First-principles data

Formula; Space group; Theory; Polycrystalline shear modulus in the Voigt-Reuss-Hill approximation [GPa]; Isotropic Young's modulus in the Voigt–Reuss–Hill (VRH) scheme [GPa]; Elastic tensor component C11 [GPa]; Elastic tensor component C12 [GPa]; Elastic tensor component C13 [GPa]; Elastic tensor component C33 [GPa]
SnGe2O6; P-31m, no. 162; MACE-MPA-0 (machine-learned potential); 110.1; 277.1; 363.0; 134.1; 116.4; 277.2